| crystal | space group | functional | remark | mixing enthalpy with respect to I41/a CaWO4 and I41/a MgWO4 [meV/atom] |
|---|---|---|---|---|
| CaMgW2O8 | I-4 | WC | doubtful: it includes the strain energy of another functional's geometry | 15.25 |